Simulation summary

Compound  Space group  Case  Functional  Remark  Result
KNa2P  Fm-3m, cubic  -  optPBE-vdW  without LO-TO splitting  highest phonon wavenumber at q = 0 (without LO–TO splitting) 169 cm⁻¹
Rb4HClBr2  P2/m, monoclinic  uniaxial strain ∥ [001]: -3%, transverse dimensions constant  CHGNet 0.3.0+D3(BJ) (machine-learned potential)  without LO-TO splitting  highest phonon wavenumber at q = 0 (without LO–TO splitting) 496 cm⁻¹
beta-ZrSi  Cmcm  -1.2% uniaxial strain along [010]  HISS  doubtful  average electron speed at the Fermi level 5.712 10⁵ m/s
ScAu2Zn  Fm-3m, cubic  -  r²SCAN+D3(BJ)-ATM+SOC  -  enthalpy of formation -0.7 eV atom⁻¹
BaSrZnAl  R3m, rhombohedral  -  PET-OMat-S (machine-learned potential)  without LO-TO splitting  highest phonon wavenumber at q = 0 (without LO–TO splitting) 236 cm⁻¹
Mo2W2Se7S  Cm, monoclinic  uniaxial strain ε = -1.5% along [001]  rVV10  -  calculated energy band gap 0.8 eV
Mg4SnSe2Te3  R3m, rhombohedral  -  DFT-LDA  doubtful: it includes the strain energy of another functional's geometry  enthalpy of formation -0.8 eV atom⁻¹
Ba2IrZnO6  Fm-3m, cubic  P = 3 GPa  GGA-PBEsol  not the ground state  softest optical mode frequency at q = 0 (negative if unstable) 108.6 cm⁻¹